First-principles data

| compound | case | functional | remark | result |
|---|---|---|---|---|
| the reaction Rh(MeCp)(chd)* → Rh(cyclo[CH2CHCHCHCHCH])(MeCp)* + H* on Rh(111) precovered with 10.2 H per nm² | 1.57 nm² cell, chd: 1,3-cyclohexadiene | RPBE//rev-vdW-DF2 | the reactant is unbound in this method, so this means little | activation energy (E_a) relative to the adsorbed reactant state 0.79 eV |
| reaction Ir(MeCp)(cod)* → Ir(MeCp)* + cod* on Ir(211) precovered with 5.5 H per nm² | 1.82 nm² cell, cod: 1,5-cyclooctadiene | rev-vdW-DF2 | this method missed its lab check on clean surfaces' barriers; an adsorbate's ring lies on the surface, and has nearly left its metal; the barrier may be far too high, as the path may not begin at the reactant's lowest pose; a lower path may have been missed | activation energy (E_a) relative to the adsorbed reactant state 0.85 eV |
| the reaction NiCp(NO)* → Ni(Cp)* + NO* on Si-terminated NiSi2(111) precovered with 15.6 Ni per nm² | 1.15 nm² cell | RPBE//rev-vdW-DF2 | - | activation energy (E_a) relative to the adsorbed reactant state 0.76 eV; transition-state level on the energy profile, with the gas-phase reactant as zero -0.10 eV |
| the reaction Ni(CH2CHCH2)(Cp)* → Ni(cyclo[CCHCHCHCH])(CH2CHCH2)* + H* on Ni/Si-terminated NiSi(111) precovered with 1.7 CH2CHCH2 per nm² | 1.16 nm² cell | RPBE//rev-vdW-DF2 | the barrier may be far too high, as the path may not begin at the reactant's lowest pose | activation energy (E_a) relative to the adsorbed reactant state 1.08 eV; transition-state level on the energy profile, with the gas-phase reactant as zero 0.81 eV |